First-principles data

| Formula | Space group | Case | Method | Remark | ²⁹Si HFC A_xx (principal value of smallest magnitude) [MHz] | ²⁹Si A-tensor principal component of second-largest magnitude [MHz] | Largest-magnitude principal component of A(²⁹Si) [MHz] |
|---|---|---|---|---|---|---|---|
| diamond cubic elemental silicon | Fd-3m, No. 227 | H–Fe defect pair (H_i–Fe_i), charge +1, spin 1, about Cs symmetry, nucleus: Si with 4 Si at 2.36 to 2.37 Å, 3.04 Å from the atom with the most spin | HSE06 | the isotropic part lacks core polarization | -8.70 | -9.88 | -12.5 |
| quartz (silicon(IV) oxide) | P3_221, No. 154 | Ge–C defect pair (GeSi–CSi), charge +1, spin 1/2, about C1 symmetry, nucleus: Si with 4 O at 1.61 to 1.62 Å, 3.49 Å from the atom with the most spin | HSE06 | the isotropic part lacks core polarization | 0.98 | 2.27 | 2.39 |
| zinc-blende Si0.5Ge0.5 | - | Si vacancy (VSi), an ordered alloy, charge +1, spin 1/2, about C3v symmetry, nucleus: Si with 4 Ge at 2.40 to 2.41 Å, 2.41 Å from the atom with the most spin, mean of 3 alike | HSE06 | sensitive to the k-mesh; the isotropic part lacks core polarization | -3.81 | -5.91 | -17.8 |
| 4H-carborundum | P6_3mc, No. 186 | vacancy–Si defect pair (VC–SiC), 4H polytype, charge -1, spin 1/2, on the quasi-cubic site of C and the quasi-cubic site of C, about C1 symmetry, nucleus: Si with 4 C at 1.87 to 1.89 Å, 3.17 Å from the atom with the most spin | HSE06 | the isotropic part lacks core polarization | -16.6 | -17.3 | -18.3 |